Calculated properties

* Zn2Sn2Sb3P (C2): HSE06 hybrid DFT computed least direct gap 0.64 eV, computed band gap with spin-orbit coupling 0.48 eV, computed least direct gap with spin-orbit coupling 0.49 eV
* Rb2GeCl4F2 (C2/m): HSE06 hybrid DFT computed least direct gap 4.51 eV, computed band gap with spin-orbit coupling 4.51 eV
* Na2Li2PtO4 (C2/m): HSE06 hybrid DFT computed least direct gap 3.20 eV, computed band gap with spin-orbit coupling 3.13 eV, computed least direct gap with spin-orbit coupling 3.18 eV
* CsGeI2Br (Cm): r2SCAN+rVV10 computed least direct gap 0.84 eV, computed band gap with spin-orbit coupling 0.76 eV
* Eu3ReO6 (P21/c): HSE06 hybrid DFT computed least direct gap 0.34 eV
* NaLiPbSe2 (C2/m): r2SCAN+rVV10 computed least direct gap 1.94 eV, computed band gap with spin-orbit coupling 1.62 eV
* MgP2O6 (C2/c): GW (G0W0 from r2SCAN) computed least direct gap 9.83 eV, quasiparticle weight at valence top 0.82, quasiparticle weight at conduction bottom 0.87
* AgAu2F8 (P-1): HSE06 hybrid DFT computed least direct gap 2.30 eV, computed band gap with spin-orbit coupling 2.18 eV
* CsTiF5 (Immm): HSE06 hybrid DFT computed least direct gap 6.45 eV, computed band gap with spin-orbit coupling 6.45 eV
* CsCrP2O2Se5 (P1): HSE06 hybrid DFT computed least direct gap 1.95 eV
* VS3O9 (Cc): HSE06 hybrid DFT computed least direct gap 1.58 eV
* Al(HPO4)(H2PO4)·H2O (P21/c): HSE06 hybrid DFT computed least direct gap 7.78 eV, computed band gap with spin-orbit coupling 7.74 eV
* Cs2SrEuSb2 (P-4m2): r2SCAN+rVV10 computed least direct gap 0.69 eV, computed band gap with spin-orbit coupling 0.39 eV
* MgIn2Te4 (I-42m): r2SCAN+rVV10 computed least direct gap 1.17 eV, computed band gap with spin-orbit coupling 0.92 eV
* C7H5Br2NS (P21/c): HSE06 hybrid DFT computed least direct gap 3.82 eV, computed band gap with spin-orbit coupling 3.81 eV
* K2RhH2F8 (P21/c): HSE06 hybrid DFT computed least direct gap 2.57 eV